Calculated properties

formula	symmetry	case	observed	functional	remark	result
Pd4Si	Fdd2	Ge on the Si site, 25% Ge doping	-	PBEsol	-	density of states within about 0.4 eV of the Fermi energy 0.509 states/eV per atom
ZrTa3C4	Pmmm	-	-	HISS	-	density of states within about 0.4 eV of the Fermi energy 0.269 states/eV per atom
Ti6Al2O	-	(0001) film, thickness ≈ 9 Å, indices referred to the ordered cell, Hf substituted for the outermost Ti	-	PBEsol	-	theoretical energy gap 0.0 eV
Ta2RuPt	C2/m	-	-	PET-OMat-S (machine-learned potential)	-	average volume per atom 16 Å³/atom
W2ReS3Se3	Cm	sheet, 2 layers	-	rVV10	-	cleavage energy Ecl 0.5 J/m^2
Mn2VPO7	Cm	Fe on the Mn site, substituted fraction x = 1/8	-	PBEsol	doubtful: the cell isn't fully relaxed	total spin magnetic moment of the cell 39 μB; largest single-site spin moment (m_max) 3.999 μB
BaPt(11-20) surface	P6_3/mmc	12.5 Å slab	-	r2SCAN	-	specific surface energy 0.7 J/m^2
Sc2MnMoO6	R3	-	-	r2SCAN	-	magnetic moment 0.7 Bohr magnetons per atom
Ni3Si4	C2/m	-	-	HSE06	-	density of states within about 0.4 eV of the Fermi energy 0.243 states/eV per atom
Sn6AsTe3S2(010) surface	C2/m	6.4 Å slab	-	r2SCAN	-	specific surface energy 0.3 J/m^2
cadmium(II) sulfide	R3m	neutral S vacancy (site 3 of 4), 32 atoms/cell	undoped CdS (P63mc): band gap 2.4 eV (bulk)	HSE06	-	theoretical widest DOS gap near the Fermi level EF 2.037 eV; theoretical energy separation between the highest filled and lowest empty states 2.037 eV
PtAuBi2(11-20) surface	R-3m	8.0 Å slab	-	PBEsol	-	density of states within about 0.2 eV of the Fermi energy 0.528 states/eV per atom
BaAg2InSe4(100) surface	I-42m	10.8 Å slab	-	HSE06	-	density of states within about 0.2 eV of the Fermi energy 0.389 states/eV per atom
Mo6MnFeAl4C4	Cm	-	-	r2SCAN	-	mean bond length at the Mn site for 3-fold coordination 1.988 Å; mean bond length at the Fe site for 3-fold coordination 1.945 Å
Hf2Nb3C2N3(100) surface	C2/m	9.2 Å slab	-	MVS	-	density of states within about 0.2 eV of the Fermi energy 0.478 states/eV per atom
MoCu5	R32	-	-	HISS	doubtful	average volume per atom 13 Å³/atom